free-standing (111) slab of polar orthorhombic (Pca21) HfO2 with 6 cation layers, polar axis c, with 1 × (OH⁻ added on the positive face and H⁺ added on the negative face), doped with 1 Al for Hf and 1 interstitial H per 45 Å² cell, dopants in the outermost cation layer at the polarization's negative face by one-shot HSE06 on r²SCAN+rVV10 orbitals and geometries (remark: not checked against measurements; includes a lasting rearrangement of the host) -> solution energy (taking up corundum and H2O and giving off monoclinic HfO2) -0.182 eV per Al
Zn2SnO4 (zinc orthostannate) (P4_122, tetragonal), boron dopant on a tin site (BSn) by r2SCAN meta-GGA (remark: this charge state isn't settled) -> distance from the B atom to its nearest neighbour, O (charge +3) 1.45 Å, displacement of the B atom from the lattice site (charge +3) 0.77 Å
fluorinated (-111)-oriented slab of monoclinic HfO2 with 18.3 × 10¹⁴ fluorine atoms per cm², reaction Hf* + 4 F* + 2 CF3COOH(g) → Hf vacancy + HfF2(CF3COO)2(g) + 2 HF(g) at a top Hf atom (originally bonded to 6 F; already out on the surface, 6.3 Å from its lattice site), for a reconstructed variant of the surface, lateral cell area 1.31 nm² by RPBE//r²SCAN+rVV10 (remark: r2SCAN+rVV10 missed its lab check on which materials etch; the surface has many rebuilt forms, and lower ones may exist; the surface is metastable, as it has a lower form) -> overall reaction energy per atom removed 1.75 eV
hydroxylated monoclinic HfO2(-111), with 2.3 terminal OH and 2.3 bridging OH per nm², ordered monolayer of the silanetriol C18H40O3Si (O-H* + R-Si(OH)3 → O-Si(OH)2R* + H2O, R = octadecyl) by optB88-vdW on rev-vdW-DF2 geometries (remark: this kind of calculation missed its lab check; the silanes aren't cross-linked; at one density or more, protons moved, so the layer isn't quite the equation's product; at one density or more, includes a rearrangement of the surface) -> packing density with the lowest energy per molecule (out of 2.29 and 4.58) 2.29 molecules/nm²